formula	space group	case	theory	remark	result
clean Ir(111)	-	band of the Ta-Cl stretch of Cl bonded to Ta (one mode per cell) at the reacting site after the step TaCl5 → TaCl4* + Cl*, in-plane cell area of 1.0 nm²	r²SCAN+rVV10	not checked against measurements; the product may have lower forms	IR band intensity per simulation cell (electric field along the surface normal) 22 km/mol
C (carbon)	Fd3̄m, no. 227	N_C-Sn_C associate, most stable geometry for each charge state	DD-r²SCAN	-	(+/0) level relative to the valence band maximum 3.54 eV; linear pressure coefficient of ε(+1/0) − E_VBM 11 meV/GPa; pressure coefficient of the depth of the (+1/0) charge transition level below the conduction band edge -5 meV/GPa
HfSi₂ (hafnium disilicide)	Cmcm, no. 63	free-standing 3.16 nm thick (010) film, 21-atomic-layer slab, both surfaces Si-terminated, unrelaxed spacing of 2.10 Å to the subsurface Hf layer, T = 300 K, transport along [001]	PBEsol + non-self-consistent spin-orbit coupling on rescaled r²SCAN geometries	not checked against measurements	G_ball/W (ΔE_F = -0.2 eV) 17.4 G₀/nm; G_ball/W (ΔE_F = -0.1 eV) 16.2 G₀/nm; G_ball/W (ΔE_F = +0.1 eV) 15.9 G₀/nm; G_ball/W (ΔE_F = +0.2 eV) 17.0 G₀/nm
amorphous SiO₂ surface carrying 4.1 × 10¹⁴ OH/cm²	-	band of the symmetric C-H stretch of CH3 bonded to C (mixed with the symmetric C-H stretch of CH2 bonded to C and O; one mode per cell) at the reacting site after the step O-H* + SiMe3(OEt) → O-SiMe2(OEt)* + CH4, in-plane cell area of 1.5 nm²	rev-vdW-DF2	one small patch, and a learned potential made the glass; the product may have lower forms	mean internuclear distance r of the bonds taking part in the stretch 1.102 Å
an extra Co atom in amorphous LaAlO3	-	mean over cells' lowest sites	r2SCAN	not checked against measurements; a learned potential made the glass	(3+/2+) level relative to the valence band maximum 1.06 eV; (2+/+) level relative to the valence band maximum 2.47 eV; (+/0) level relative to the valence band maximum 3.13 eV; (0/-) level relative to the valence band maximum 3.76 eV
amorphous ternary oxide containing gallium and zinc in a mole ratio of 1 to 5	-	Ga atom (neighbours O at 1.83, 1.85 and 1.86 Å; nearest metal Zn at 2.70 Å; 1.56 Å from the defect) with the most spin in its sphere at an O vacancy with one H 3.4 Å away (charge 0; as H on metal; the missing O was bonded to 1 Ga and 3 Zn; the metals nearest to the vacant site are Ga at 1.6 Å, Zn at 1.9 Å, Zn at 2.4 Å, Zn at 2.5 Å and Zn at 3.3 Å)	r2SCAN	a learned potential made the glass; the structure isn't a minimum in HSE06; this form is never the stable one in HSE06	N_s↑ − N_s↓ in the atom's PAW sphere 0.065 electrons; p spin population ρ_p inside the atom's PAW sphere 0.104 electrons; d spin density integrated over the atom's PAW sphere 0.011 electrons
Pca2_1 ZrO₂ (011) slab in vacuum (6 cation layers)	-	polar axis ∥ c, adsorbate-free	PBEsol on r²SCAN+rVV10 geometries	not checked against measurements; it may have no barrier to the lower form; only metastable	vacuum level offset ΔE_vac (positive polar face minus negative polar face) -0.95 eV
fully H-covered Si(111) surface (one terminal H per first-layer Si)	-	band of the rock of CH3 bonded to Si (mixed with the antisymmetric Si-C stretch of CH3 bonded to Si; the lower in wavenumber of 2 such; 2 modes per cell) at the reacting site after the step Si-H* + SiMe3(NMe2) → Si-SiMe3* + HNMe2, in-plane cell area of 1.2 nm²	r²SCAN+rVV10	not checked against measurements; the product may have lower forms	IR band intensity per simulation cell (electric field along the surface normal) 0.0 km/mol
Co	Fm-3m	Mn-N pair (Mn on Co's site and interstitial N), 108-site supercell, 3.96 Å apart, sharing 1 host neighbour, N beside 6 Co	RPBE on rescaled r²SCAN geometries	not checked against measurements	E_bind (> 0 attractive, < 0 repulsive) -0.014 eV
rutile tin dioxide	-	Mo_Sn center, spin magnetic moments of 0 and 1 μB in charge states +2 and +1, respectively	r2SCAN	such energies were too low in their lab check	E_em for electron capture at q = +2 (vertical, if radiative) 0.40 eV; E_abs for hole photoemission to the valence band from q = +2 (vertical) 1.38 eV
β-Si3N4	P63/m	Re on Si's site, charge +1, spin 1, about Cs symmetry, nucleus: Si with 4 N at 1.71 to 1.75 Å, 3.15 Å from the atom with the most spin	r²SCAN on HSE06 geometries	-	Voronoi spin population of the atom 0.010 electrons
the gas-phase ligand exchange WH(CH3)5 + AlH3 → WH2(CH3)4 + AlH2(CH3)	-	-	transition-state theory with Eckart tunneling on ωB97M-V//ωB97X-D3(BJ)	not checked against measurements; in ωB97M-V at 300 °C it's limited by collisions, so only an upper bound; overstated, as the saddle lies below the reactants; the pair may be trapped as a complex	log10 k at 100 °C (high-pressure limit, k in cm³ molecule⁻¹ s⁻¹) -9.4; log10 k at 200 °C (high-pressure limit, k in cm³ molecule⁻¹ s⁻¹) -9.3; log10 k at 300 °C (high-pressure limit, k in cm³ molecule⁻¹ s⁻¹) -9.3; log10 k at 400 °C (high-pressure limit, k in cm³ molecule⁻¹ s⁻¹) -9.2
cubic yttrium oxide	Ia3̄, no. 206	F_O-F_O associate, charge +1, spin 1/2, about C1 symmetry, nucleus: F with 4 Y at 2.28 to 2.49 Å, part of the defect, 2.32 Å from the atom with the most spin	DD-PBE0 on HSE06 geometries	this charge is never the stable one	isotropic ¹⁹F hyperfine coupling constant 227 MHz; ¹⁹F dipolar hyperfine coupling T (A∥ = A_iso + 2T) 28.0 MHz; Voronoi spin population of the atom 0.096 electrons
gas-phase dissociation MoO2H(iPr-amd)⁺ (rearranged) → MoO2(iPr-amd) + H⁺	-	iPr-amd: N,N'-diisopropylacetamidinato	ωB97M-V//ωB97X-D3(BJ)	not checked against measurements	energy change on dissociation at 0 K 9.65 eV
GaN(0001), with H on three in four of the top Ga atoms	-	recoil ejection of H from the surface, one trajectory with 3.63 eV imparted along the outward normal to the topmost atom, H, held to the surface by 1 H-Ga bond, 1.05 nm² surface cell at 0 K	r²SCAN molecular dynamics	-	H kinetic energy perpendicular to the surface at 2.15 fs 2.61 eV; H kinetic energy perpendicular to the surface at 4.93 fs 1.28 eV; H kinetic energy perpendicular to the surface at 9.04 fs 0.58 eV; H kinetic energy perpendicular to the surface at 13.83 fs 0.33 eV
bixbyite indium oxide	Ia3̄, no. 206	Mg_In-N_O associate, charge +2, C1 symmetry, atom: the defect's N, with 1 O, 1 Mg and 2 In as neighbours	r2SCAN	-	on-site force constant along the stiffest axis (all other atoms fixed) 55.3 eV/Å²; on-site IFC (intermediate axis, other atoms fixed) 4.48 eV/Å²; on-site force constant along the softest direction (all other atoms fixed) 2.84 eV/Å²